{"formula": "In₂CuAsSe₂", "sg": "I4̄m2", "xc": "r2SCAN+rVV10", "average volume per atom [A^3/atom]": 25.5}